Formula, Space group, System, Theory, Remark, Result
amorphous indium zinc oxide with an atomic In:Zn ratio of 2:1, -, "Zn atom (bonded to 4 O; 2.31 Å from the defect) at an O vacancy holding two H (charge +2; as one H on metal and a hydroxyl; the missing O was bonded to 1 In and 2 Zn; nearest metals Zn at 1.7 Å, In at 2.1 Å, Zn at 2.5 Å, In at 3.4 Å and In at 3.5 Å)", LAK on r2SCAN geometries, "such values missed their lab check; a learned potential made the glass; the sign means little, as η is near 1", QCC C_Q for Zn-67 24.8 MHz
"hydroxylated bixbyite In2O3(111), with 3.4 bridging OH per nm²", -, "band of the In-O stretch of OH bonded to Hf and In (mixed with the symmetric In-O stretch of OH bonded to three In; one mode per cell) at the reacting site after the step O-H* + HfCl4 → O-HfCl3* + HCl, 1.8 nm² cell", r2SCAN+rVV10, "such values missed their lab check in r2SCAN+rVV10; the product may have lower forms; less sure, as it couples to atoms that were held", harm. freq. 393 cm^-1; harmonic frequency with H replaced by D 384 cm^-1
amorphous indium zinc oxide with an atomic In:Zn ratio of 1:2, -, "O atom (neighbours Zn at 1.91 Å (which has 4 O), Zn at 1.98 Å (5 O), In at 2.06 Å (3 O); 1.89 Å from the defect) at an O vacancy with one H 4.2 Å away (charge -1; as H on metal; the missing O was bonded to 2 In and 2 Zn; the metals nearest to the vacant site are In at 1.6 Å, Zn at 2.0 Å, Zn at 2.5 Å, In at 3.1 Å and Zn at 3.3 Å)", r²SCAN, "such values missed their lab check; a learned potential made the glass; it may ionize in a larger cell; metals trap two of the electrons, and in HSE06 such forms are almost never as stable as charge +1", ¹⁷O QCC (C_Q) 4.77 MHz; asymmetry ηQ of the quadrupole coupling tensor 0.48
a-CaMgSi2O6, -, "one H2 molecule, at one cell's bottleneck, in a ring of 2 Mg, 3 Si and 5 O atoms, centred 2.01 Å from the nearest atom of the undisturbed glass, closest contact H to O 2.16 Å", r2SCAN on r2SCAN+rVV10 geometries, "not checked against measurements; a learned potential made the glass; one of the path's saddles is unconfirmed, so the barrier may be too low", "activation energy of permeability (peak of the lowest-barrier path across the glass, gas-phase reference) 0.89 eV; Ea for diffusion (highest transition state on the easiest route through the glass vs. the most stable site) 0.85 eV"
Ti3AlC(001)–amorphous HfO2–Ti3AlC(001) junction, -, "Cl on O's site (1.9 Å into the amorphous HfO2 from the electrode's outer plane; nearest its centre are Cl at 0.0 Å, Al at 2.2 Å and Hf at 2.6 Å) in a stack", PBEsol on r2SCAN geometries, atoms' shifts narrowly missed their lab check; one small model of the interface; the stack's own moments are left out, "initial-state shift in the 2p binding energy of one aluminum atom caused by the defect centered 2.2 Å away -0.11 eV; initial-state ΔBE(Hf 4f) due to the defect (avg. of 2 atoms, 2.6 Å from defect center) 0.23 eV; initial-state shift in the 1s binding energy of one oxygen atom caused by the defect centered 2.6 Å away 0.00 eV; initial-state shift in the 1s binding energy of one oxygen atom caused by the defect centered 2.8 Å away 0.20 eV; defect-induced O 1s XPS binding energy shift in the initial-state approximation for the one atom of the lower-valued of 2 types located 3.0 Å from the center of the defect 0.01 eV; initial-state O 1s core-level shift (CLS) in binding energy due to the defect for a single atom at 3.0 Å from its centre (higher in value of 2 inequivalent sites there) 0.08 eV"
amorphous Si3N4 with 4.3 NH2 and 4.3 NH per nm², -, "band of the N-H stretch of NH bonded to two Si (one mode per cell) at the reacting site before the step N-H* + Hf(NMe2)4 → N-Hf(NMe2)3* + HNMe2, 1.2 nm² cell", GGA-PBEsol, "not checked against measurements; one small patch, and a learned potential made the glass", IR intensity per cell with the field normal to the surface 4.0 km/mol
a-In–Ga–Zn–O with cation ratio In:Ga:Zn = 1:3:6, -, "O atom (bonded to 2 Ga and 1 Zn; 3.03 Å from the defect) at an O vacancy (charge 0; the missing O was bonded to 2 Ga and 2 Zn; nearest metals Ga at 1.5 Å, Zn at 1.6 Å, Zn at 2.3 Å, Ga at 2.7 Å and Ga at 3.5 Å)", r²SCAN, not checked against measurements; a learned potential made the glass; with the core hole its sign may differ, O 1s BE shift (initial state only) vs. mean O BE of the defect-free film 0.08 eV; initial-state ΔBE(O 1s) vs. the same atom without the defect -0.35 eV
reaction Ru(EtCp)2* → Ru(cyclo[C(CHCH3)CHCHCHCH])(EtCp)* + H* on Ru(0001) precovered with 3.8 CO per nm², -, lateral cell area: 1.59 nm², harmonic transition-state theory on r2SCAN+rVV10//rev-vdW-DF2, "the same calculation in rev-vdW-DF2 missed its lab check on clean surfaces' barriers; may be too fast, as any rise to the separated fragments isn't counted", base-10 logarithm of the forward reaction rate constant in s⁻¹ at 200 °C 10.4; base-10 logarithm of the forward reaction rate constant in s⁻¹ at 300 °C 10.9; base-10 logarithm of the forward reaction rate constant in s⁻¹ at 400 °C 11.2
OH⁻ attack on an In(OH)2(H2O)-AsH2 cluster representing InAs with In–As bond rupture in aqueous medium, -, "no additional explicit waters, 1 M etchant, hydrolysis path", DLPNO-CCSD(T)/CBS//B3LYP-D4 plus ωB97M-V/SMD solvation, "this method missed its lab check; the change with temperature is unreliable; the metal has fewer neighbors than in many solids, so may react far more easily than its film; the metal may hold too few waters; with so few waters the barrier may be far off; ωB97M-V's barriers on metals are below measured ones", log10 of the pseudo-first-order Eyring rate constant per bond in s⁻¹ at 80 °C and 1 mol/L etchant -3.0
bare β-Ga2O3(010), -, "surface O atom (bonded to Ga, and to Hf of the adsorbate; 1.1 Å above the adsorbate-free surface's top heavy atom) beside reacted HfCl4 (split into Cl3Hf (on Ga and O) and Cl (on Ga)), coverage 0.73 per nm²", r2SCAN on r2SCAN+rVV10 geometries, "the surface is metastable, as it has a lower form; other products may be lower", "ground-state QTAIM charge of O -1.17 e; Bader atomic charge q(O) in the core-hole final state, hole charge counted -0.71 e"
Rh, Fm-3m, "cleavage through a sheet of Te on Rh sites in the (111) plane, 4.0 Te per nm² or 1 per 4 primitive cells of the plane, neutral cell, cut between atomic planes 2.19 Å apart", PBEsol on rescaled r2SCAN geometries, not checked against measurements, relaxed cleavage energy (sum over both faces) 3.68 J/m2
amorphous indium zinc oxide with an atomic In:Zn ratio of 1:1, -, "In atom (neighbours O at 2.08, 2.08, 2.09 and 2.15 Å; nearest metal Zn at 3.27 Å; 1.75 Å from the defect) at an O vacancy (charge +2; the missing O was bonded to 4 In; nearest metals In at 1.7 Å, In at 2.5 Å, In at 2.7 Å, In at 2.7 Å and Zn at 3.5 Å)", LAK on r2SCAN geometries, "such values missed their lab check, which had only other elements; a learned potential made the glass; the structure isn't a minimum in HSE06", ¹¹⁵In quadrupole coupling C_Q (eQV_zz/h) 201 MHz; asymmetry ηQ of the quadrupole coupling tensor 0.57